DFT results

DFT (PBE) gives monoclinic ordered Hf0.75Zr0.25O2 [C2/c, no. 15] a volume of 11 Å³/atom. revTPSS gives a sheet of MoO3 (strained +2.4% along both in-plane axes) an energy relative to the unstrained cell of 7.871 meV/atom and a mean in-plane stress, positive in tension of 2.992 N/m. DFT (PBEsol) predicts that SnGaGe2 [Pmm2] (on the lattice of SnSiGe2) has a mean distance to the nearest neighbour of 2.677 Å and a mean distance from the Ga site to its 6 nearest neighbours of 2.785 Å. DFT (PBE) gives rhombohedral AlMg [R-3m, no. 166] (+0.5% strain applied along the [1-100] axis) a volume of 20 Å³/atom. LAK predicts that trigonal SnZrS3Se [P3m1, no. 156] (lattice fixed to that of WSnS3Se) has a calculated band gap of 0.3 eV. GLLB-SC predicts that Sc2InGaO6 [R3] (-2.25% biaxial strain in the (0001) plane) has a mean electron mass of 0.52 m_e. DFT (LDA) gives rhombohedral ordered Sn0.5Ge2.5N4 [R-3m, no. 166] a volume of 10 Å³/atom. DFT (PBE) gives monoclinic Cu3Ni2 [C2/m, no. 12] ((001) plane strained biaxially by +1%) a lattice constant a of 8.046 Å, a lattice constant b of 3.631 Å, a lattice constant c of 5.673 Å, a density of 8.811 g/cm³, a mean distance to the nearest neighbour of 2.509 Å and a shortest distance from Cu to its first shell of neighbours of 2.506 Å.